DFT results

Calculations on the (110) surface of Nb2In [I4/mmm] with DFT (r2SCAN) yield a surface energy of 1.91 J/m². With DFT (r2SCAN), we obtain for VFe (110) [Pm-3m, cubic] (NSP calculation) a surface energy of 2.29 J/m². Calculations on CdIBr (01-15) [R3m, rhombohedral] with r2SCAN+rVV10 yield a surface energy of 0.24 J/m². Calculations on TlNbOI4 (20-1) [C2, monoclinic] with r2SCAN+rVV10 yield a surface energy of 0.23 J/m². Calculations on BaPb3O4 (11-20) [P-62c, hexagonal] with DFT (r2SCAN) yield a surface energy of 0.42 J/m². With r2SCAN+rVV10, we obtain for ScRuGe (20-21) [P-62m, hexagonal] a surface energy of 2.21 J/m². With DFT (r2SCAN), we obtain for ordered In0.5Al0.5N (130) [Pmc2_1, orthorhombic] a surface energy of 1.86 J/m². With DFT (r2SCAN), we obtain for ScMgNi (010) [Cmcm, orthorhombic] (NSP calculation) a surface energy of 0.84 J/m². With DFT (r2SCAN), we obtain for ordered AgGa0.5Al0.5Te2 (121) [I-4, tetragonal] a surface energy of 0.40 J/m². Calculations on the (100) surface of La3LuSe6 [Pnnm] with DFT (r2SCAN) (remark: may be polar) yield a surface energy of 0.71 J/m². Calculations on the (114) surface of NiZnAl4 [I41/amd] (no spin) with DFT (r2SCAN) yield a surface energy of 1.41 J/m². With r2SCAN+rVV10, we obtain for hexagonal Sb2Te (01-13) [P-3m1, trigonal] a surface energy of 0.45 J/m². Calculations on Mn2Fe5Al (114) [I4/mmm, tetragonal] with DFT (r2SCAN) yield a surface energy of 2.15 J/m². Calculations on the (001) surface of beta-HfMo2O8 [C2/c] with DFT (r2SCAN) yield a surface energy of 0.59 J/m². With r2SCAN+rVV10, we obtain for LaPd2Al2 (111) [P4/nmm, tetragonal] a surface energy of 1.51 J/m². Calculations on the (023) surface of Ga7BN8 [Cm] with DFT (r2SCAN) yield a surface energy of 1.70 J/m². With DFT (r2SCAN), we obtain for Ag2MgSiS4 (110) [Pmn2_1, orthorhombic] a surface energy of 0.33 J/m². Calculations on La3B2N4 (100) [Immm, orthorhombic] with DFT (r2SCAN) yield a surface energy of 1.23 J/m². With DFT (r2SCAN), we obtain for La7InTa8O8N16 (2-10) [Cm, monoclinic] (remark: may be polar) a surface energy of 1.48 J/m². With DFT (r2SCAN), we obtain for MgAg7Zn4 (110) [Cmmm, orthorhombic] a surface energy of 1.04 J/m². With DFT (r2SCAN), we obtain for the (0001) surface of Fe7Ni2 [P-3m1] a surface energy of 2.54 J/m². Calculations on γ-Na2MoO4 (010) with DFT (r2SCAN) yield a surface energy of 0.16 J/m². With r2SCAN+rVV10, we obtain for AgCuHgGeTe4 (112) [I-4, tetragonal] a surface energy of 0.46 J/m². With DFT (r2SCAN), we obtain for CuHg2GaS4 (20-1) [Cm, monoclinic] a surface energy of 0.26 J/m².